Simulation summary

At the DFT-LDA level, chromium(II) sulfide (CrS) in P63/mmc, hexagonal (+2.4% biaxial strain in the (0001) plane) shows a magnetic moment of 0.00 μ_B/atom.
At the TASK level, praseodymium bromide (PrBr3) in Cmcm, orthorhombic shows a magnetic moment of 0.50 μ_B/atom.
At the optB86b-vdW level, TiMnIrRu in P42/mmc shows a magnetic moment of 0.97 μ_B/atom.
According to GGA-PBEsol, Al5Co2Ni2Ru in P4mm, tetragonal (-3% uniaxial strain along [001]) has a magnetic moment of 0.02 μ_B/atom.
According to GGA-PBEsol, CmPt2 in Fd-3m (at 6 GPa) has a magnetic moment of 2.31 μ_B/atom.
According to rev-vdW-DF2, Hf2Se3Te3V in P3m1, trigonal (on the lattice of Hf2TaSe3Te3) has a magnetic moment of 0.13 μ_B/atom.
At the GGA-PBEsol level, MgNdNi2P2 in P-3m1, trigonal shows a magnetic moment of 0.52 μ_B/atom.
According to HSE, AuCu3-type Ga3Np has a magnetic moment of 0.00 μ_B/atom.
At the HSEsol level, NpGa2 in Fd-3m shows a magnetic moment of 1.39 μ_B/atom.
According to HSE, Gd2MoO2 in I4/mmm, tetragonal (+2% uniaxial strain along [001], other dimensions held) has a magnetic moment of 3.61 μ_B/atom.
At the r²SCAN level, diiron silicide (Fe2Si) in P-3m1, trigonal (remark: doubtful) shows a magnetic moment of 0.66 μ_B/atom.
At the OFR2 level, CoGeTi in P-62m, hexagonal (+0.8% uniaxial strain along [0001]) shows a magnetic moment of 0.08 μ_B/atom.
At the r²SCAN+SOC level, As2MnO6 in P-31m, trigonal shows a magnetic moment of 0.56 μ_B/atom.
At the GGA-PBEsol level, AuNi in Pm-3m, cubic (on the lattice of PdAu) (remark: doubtful) shows a magnetic moment of 0.18 μ_B/atom.
At the GGA-PBEsol level, Be5Fe in F-43m, cubic (spins alternating (111) planes) shows a magnetic moment of 0.00 μ_B/atom.
According to GGA-PBEsol, Ni7Rh3 in C2/m, monoclinic (+1% biaxial strain in the (100) plane) (remark: doubtful) has a magnetic moment of 0.63 μ_B/atom.